Simulation summary

compound; space group; method; result
Sc2Ag2Cu2InSn; P-4m2; PET-MAD-S 1.6 (machine-learned potential); "VRH shear modulus G 28.85 GPa; modulus of elasticity (Hill average) 77.99 GPa; C11 145.7 GPa; C12 36.74 GPa; C13 80.27 GPa; C33 102.6 GPa"
cubic Rb-Ba-Hg-Bi compound RbBaHgBi; F-43m; PET-MAD-S 1.6 (machine-learned potential); "VRH shear modulus G 13.17 GPa; modulus of elasticity (Hill average) 32.90 GPa; C11 35.99 GPa; C12 14.82 GPa; C44 15.23 GPa; Poisson's ratio (Voigt–Reuss–Hill average) 0.249"